tetragonal Ni2Pt2Co3Mn (space group No. 115)
functional: r2SCAN
frequency of the lowest Γ-point optical mode (negative values denote imaginary frequencies): 96.12 cm^-1

trigonal Al2MoNb3B2 (space group No. 156)
functional: PBEsol
frequency of the lowest Γ-point optical mode (negative values denote imaginary frequencies): 84.64 cm^-1

tetragonal Np (space group No. 129), +1% biaxial strain in the (001) plane
functional: PBEsol
frequency of the lowest Γ-point optical mode (negative values denote imaginary frequencies): 76.58 cm^-1

tetragonal TiNi5Co (space group No. 107)
functional: PET-OMat-S (machine-learned potential)
frequency of the lowest Γ-point optical mode (negative values denote imaginary frequencies): 89.23 cm^-1

rhombohedral ordered ZnS0.25Se0.5Te0.25 (space group No. 160)
functional: Stillinger-Weber (force field)
frequency of the lowest Γ-point optical mode (negative values denote imaginary frequencies): 55.59 cm^-1

D024 Pd3Hf (space group No. 194)
functional: r2SCAN
frequency of the lowest Γ-point optical mode (negative values denote imaginary frequencies): 66.88 cm^-1

trigonal Cd6OTe5 (space group No. 156)
functional: MACE-MPA-0 (machine-learned potential)
frequency of the lowest Γ-point optical mode (negative values denote imaginary frequencies): -120.6 cm^-1

tetragonal Ni9Co2Mn (space group No. 123)
functional: MEAM (force field)
frequency of the lowest Γ-point optical mode (negative values denote imaginary frequencies): 107.2 cm^-1

monoclinic TaF3Br (space group No. 12)
functional: rVV10
frequency of the lowest Γ-point optical mode (negative values denote imaginary frequencies): 44.97 cm^-1

monoclinic C8H18N2O4 (space group No. 12), at 4.5 GPa
functional: PET-OMat-S+D3(BJ) (machine-learned potential)
frequency of the lowest Γ-point optical mode (negative values denote imaginary frequencies): -47.60 cm^-1

TaCo2 (space group Fd-3m)
functional: PBEsol
frequency of the lowest Γ-point optical mode (negative values denote imaginary frequencies): -66.57 cm^-1

monoclinic Cu5Pt (space group No. 10)
functional: r2SCAN
frequency of the lowest Γ-point optical mode (negative values denote imaginary frequencies): 75.32 cm^-1

Au3Sc3S3Te2Se (space group Cm)
functional: PET-OMAD-S (machine-learned potential)
frequency of the lowest Γ-point optical mode (negative values denote imaginary frequencies): 45.85 cm^-1

orthorhombic Ni3PdCo (space group No. 44)
functional: EAM (force field)
frequency of the lowest Γ-point optical mode (negative values denote imaginary frequencies): 93.89 cm^-1

BaRhTeO6 (space group P312)
functional: MACE-MPA-0 (machine-learned potential)
frequency of the lowest Γ-point optical mode (negative values denote imaginary frequencies): 85.25 cm^-1

HgMg3S4 (space group R3m)
functional: PET-OMat-S (machine-learned potential)
frequency of the lowest Γ-point optical mode (negative values denote imaginary frequencies): 33.18 cm^-1

FeCoAl (space group P3m1)
functional: PET-OMat-S (machine-learned potential)
frequency of the lowest Γ-point optical mode (negative values denote imaginary frequencies): 196.7 cm^-1

rhombohedral In4CuSb4S (space group No. 160)
functional: PET-OMat-S (machine-learned potential)
frequency of the lowest Γ-point optical mode (negative values denote imaginary frequencies): -101.0 cm^-1

tetragonal AgK5O2Se (space group No. 123)
functional: WC
frequency of the lowest Γ-point optical mode (negative values denote imaginary frequencies): 64.27 cm^-1

rhombohedral Mo2CrC2 (space group No. 166)
functional: SevenNet-l3i5 (machine-learned potential)
frequency of the lowest Γ-point optical mode (negative values denote imaginary frequencies): 114.3 cm^-1

tetragonal CuPd2Ta (space group No. 139)
functional: EAM (force field)
remark: doubtful: it relaxed to a cell whose proportions differ from the given one's by over 8%
frequency of the lowest Γ-point optical mode (negative values denote imaginary frequencies): 110.0 cm^-1

InAlTeSe2 (space group Cm)
functional: r²SCAN+D3(BJ)
frequency of the lowest Γ-point optical mode (negative values denote imaginary frequencies): 30.16 cm^-1

AgIn2AsS2 (space group I-4m2)
functional: PBEsol
frequency of the lowest Γ-point optical mode (negative values denote imaginary frequencies): 36.85 cm^-1

MnGaB (space group Cmmm)
functional: MACE-MPA-0 (machine-learned potential)
frequency of the lowest Γ-point optical mode (negative values denote imaginary frequencies): 69.06 cm^-1